Compound	Space group	Functional	Average volume per atom [A^3/atom]
WMoS3Se	Pm	PET-MAD-S 1.6+D3(BJ) (machine-learned potential)	18.5
orthorhombic GePt2Si	Pmn2_1	DFT (PBEsol)	15.5